Calculated properties

## Pd8BrF15 (space group R3)
r²SCAN0 results
net magnetization: 0.00 μB/atom

## MnRu2Ga3 (space group No. 5)
r²SCAN results
net magnetization: 0.00 μB/atom

## LiBeAl3Si33C36 (space group No. 8)
r²SCANh results
net magnetization: 0.00 μB/atom

## Ni5MnO6 (space group No. 151)
r²SCAN+U results
remark: the magnetic order is undecided
net magnetization: 0.25 μB/atom

## Zr2Si2TeSe (space group No. 99)
r²SCAN+rVV10 results
net magnetization: 0.00 μB/atom

## Ti2V5W2Cd5 (space group No. 123)
r²SCAN results
net magnetization: 0.00 μB/atom

## Pt4Si (space group R-3m)
r²SCAN results
net magnetization: 0.00 μB/atom

## Pd4CuAg (space group No. 164)
r²SCAN-L results
net magnetization: 0.00 μB/atom

## KY2PaO6 (space group No. 164)
r²SCAN+rVV10 results
net magnetization: 0.00 μB/atom

## BeAu2O4 (space group No. 70)
r²SCAN+rVV10 results
net magnetization: 0.00 μB/atom

## Nb4Fe6AlSi (space group No. 164)
r²SCAN results
net magnetization: 0.00 μB/atom

## Ba3Sc2O6 (space group No. 139)
r²SCAN results
net magnetization: 0.00 μB/atom

## Ba8Zr3Ta4O24 (space group No. 164)
r²SCAN results
net magnetization: 0.00 μB/atom

## AgSc(CO3)2 (space group No. 148)
r²SCAN+rVV10 results
net magnetization: 0.00 μB/atom

## RbSn2CN3H6Br6 (space group No. 146)
r²SCAN+rVV10 results
net magnetization: 0.00 μB/atom

## BaAl4O7 (space group No. 62)
r²SCAN results
net magnetization: 0.00 μB/atom